Calculated properties

We ran LAK on r2SCAN geometries on an O atom (bonded to 2 Ga and 1 Zn; 2.92 Å from the defect) at interstitial H (charge -1; as H on metal; nearest metals Zn at 1.6 Å, In at 2.0 Å, Zn at 2.5 Å, Zn at 2.5 Å and Ga at 3.0 Å) in amorphous InGaZnO4 (remark: such values missed their lab check; a learned potential made the glass; usually not the lowest form at this charge) and found that its ¹⁷O quadrupolar coupling constant C_Q is 4.99 MHz.